- Ir at the Σ17 (530)[001] symmetric tilt boundary in bcc Mo, 1 solute atom per 0.87 nm²: PBEsol (remark: only its sign in r2SCAN was checked against measurements) change in Griffith work of interfacial separation per solute atom (Rice-Wang, negative if embrittling), solute at the energetically preferred site on either fracture surface 0.19 eV
- beta-Ga2O3 [C2/m], Zr on Ga's site next to a vacancy of Ga, on the Ga site with 4 O neighbours at a mean 1.84 Å and the Ga site with 4 O neighbours at a mean 1.84 Å, net spin 2 μB at charge +2 and 1 μB at charge +1: HISS (remark: the same atoms are lower as another defect; one charge is never the lowest (negative U); the pair isn't bound at some charges; such values missed their lab check) E_em for electron capture at q = +2 (vertical, if radiative) 0.86 eV, vertical electron photoionization energy of the defect in charge state +1 5.32 eV
- Cu [Fm3̄m], Zr_Cu–Cl_Cu defect pair, 108-site cell, d_pair = 4.59 Å, site-to-site distance 4.37 Å, 2 host neighbors in common: r2SCAN relaxation volume change ΔV_rel on pairing 0.5 Å³, max. displacement of a matrix atom 0.12 angstrom, Bader charge on Zr 1.51 e, d_min(Zr-Cu) 2.62 angstrom, Zr off-site displacement 0.02 angstrom, Bader charge on Cl -0.61 e
- wurtzite AlN [P63mc], Sc on Al's site next to Zr on Al's site, charge 0, spin 1/2, about C1 symmetry, nucleus: Al with 4 N at 1.86 to 1.91 Å, 3.08 Å from the atom with the most spin: DD-PBE0 on HSE06 geometries ²⁷Al quadrupolar coupling constant 3.39 MHz, N↑ − N↓ in the atom's Voronoi cell 0.071 electrons